## Mg3ZnV8O16 (C2)
r2SCAN+U results
specific isochoric heat capacity cv at T = 298 K: 0.641 J/(g K)

## SrPb2O2Se (P21/m)
r²SCAN results
specific isochoric heat capacity cv at T = 298 K: 0.221 J/(g K)

## Ba3Te2Se (P-3m1)
r2SCAN+rVV10 results
specific isochoric heat capacity cv at T = 298 K: 0.197 J/(g K)

## ordered Sr0.75Ca0.25S (Cmmm)
r2SCAN+rVV10 results
specific isochoric heat capacity cv at T = 298 K: 0.435 J/(g K)

## SrSnF6 (R-3)
r²SCAN results
specific isochoric heat capacity cv at T = 298 K: 0.532 J/(g K)

## BaGaGeH (P3m1)
r²SCAN results
specific isochoric heat capacity cv at T = 298 K: 0.275 J/(g K)

## Ca4OCl6 (P63mc)
r²SCAN results
specific isochoric heat capacity cv at T = 298 K: 0.652 J/(g K)

## Pb3Mg3(TeO6)(PO4)2 (P321)
r²SCAN results
specific isochoric heat capacity cv at T = 298 K: 0.371 J/(g K)

## Ca4GeS5 (I4)
r²SCAN results
specific isochoric heat capacity cv at T = 298 K: 0.588 J/(g K)

## HfVBr6 (P-31m)
r2SCAN+U+rVV10 results
specific isochoric heat capacity cv at T = 298 K: 0.270 J/(g K)

## CaMgTe2 (R-3m)
r2SCAN+rVV10 results
specific isochoric heat capacity cv at T = 298 K: 0.301 J/(g K)

## CaMnF6 (R-3)
r2SCAN+U results
specific isochoric heat capacity cv at T = 298 K: 0.770 J/(g K)

## C4H6O4 (P21/c)
r2SCAN+rVV10 results
specific isochoric heat capacity cv at T = 298 K: 1.11 J/(g K)

## Cs2YbCl4 (I4/mmm)
r2SCAN+rVV10 results
specific isochoric heat capacity cv at T = 298 K: 0.292 J/(g K)

## alpha-potassium octahydrotriborate
r²SCAN results
specific isochoric heat capacity cv at T = 298 K: 1.50 J/(g K)

## CsIO3 (Pmn21)
r²SCAN results
specific isochoric heat capacity cv at T = 298 K: 0.334 J/(g K)

## A-site-ordered perovskite SmCu3Fe4O12
r2SCAN+U results
specific isochoric heat capacity cv at T = 298 K: 0.503 J/(g K)

## K2SrP2O6 (C2/m)
r²SCAN results
specific isochoric heat capacity cv at T = 298 K: 0.626 J/(g K)

## InCr(BF4)F2 (P1)
r2SCAN+U results
specific isochoric heat capacity cv at T = 298 K: 0.595 J/(g K)

## orthorhombic samarium manganite
r2SCAN+U results
specific isochoric heat capacity cv at T = 298 K: 0.391 J/(g K)

## CdZnSeS (R3m)
r²SCAN results
specific isochoric heat capacity cv at T = 298 K: 0.325 J/(g K)

## SrMg5Bi4 (P-3m1)
r2SCAN+rVV10 results
specific isochoric heat capacity cv at T = 298 K: 0.228 J/(g K)

## Rb3Cu2Cl7 (Ccce)
r2SCAN+rVV10 results
specific isochoric heat capacity cv at T = 298 K: 0.454 J/(g K)

## Zn2PN3 (Cmc21)
r²SCAN results
specific isochoric heat capacity cv at T = 298 K: 0.487 J/(g K)